First-principles data

Formula; System; Method; Remark; Result
an O vacancy with added 2 Cl near the interface of amorphous SiO2 on amorphous InGaZnO4; 0.8 Å into the amorphous InGaZnO4 from interface 1; HISS; "one site in one model; a metastable level in HSE06; includes a wider rearrangement of the stack; its depth differs with its charge; the same calculation in HSE06 missed its lab check"; E(+2/+1) − E_V, with E_V of amorphous InGaZnO4 1.63 eV
O-vacancy defect near the interface of an amorphous HfO2 film on amorphous InGaZnO4; distance to interface 1 = 2.4 Å, in a-InGaZnO4, nearest neighbors 1 × Ga, 2 × In, 1 × Zn; TASK; "one site in one model; a metastable level in HSE06; the glass itself may hold the carrier; includes a wider rearrangement of the stack; the same calculation in HSE06 missed its lab check"; E(+1/0) − E_V, with E_V of amorphous InGaZnO4 1.57 eV
near-interface N_O in an a-Al2O3/a-InGaZnO4 stack; depth in a-InGaZnO4 = 0.2 Å, relative to interface 1; r2SCAN meta-GGA; "one site in one model; one charge is only metastable; the glass itself may hold the carrier; includes a wider rearrangement of the stack; the same calculation in HSE06 missed its lab check"; E(+2/+1) − E_V, with E_V of amorphous InGaZnO4 1.69 eV